Calculated properties

Zn2Ta3Zr in #42 | HISS | average volume per atom 17.3 Å³/atom